Computed values

formula & space group & system & functional & remark & formation energy for E$_F$ in the middle of the band gap [eV] \\
\hline
Ge(SO$_3$)$_2$ & P2$_1$/c & interstitial O (O$_\text{i}$), in the growth environment that most promotes this defect & r2SCAN with HSE06 band edges & further charges may be stable & 0.11 \\
Rh2O3(II)-type Al$_2$O$_3$ & - & substitutional Si on the Al site (SiAl), in the growth environment that most promotes this defect & r2SCAN with HSE06 band edges & - & 1.22 \\
LiAl(NH$_2$)$_4$ & P2$_1$/c & substitutional Tm on the Li site (TmLi), μ$_i$ fixed by the host's decomposition phases & r2SCAN+rVV10 with HSE06 band edges & further charges may be stable & 1.56 \\
BiGaIr2S6 & P21/m & Ga vacancy, in the growth that favours it most & r2SCAN with HSE06 band edges & further charges may be stable & 1.21 \\